First-principles data

[r²SCAN] V3Mo7 (space group C2/m): ρλ product along the least favorable axis = 8.82 ×10⁻¹⁶ Ω m²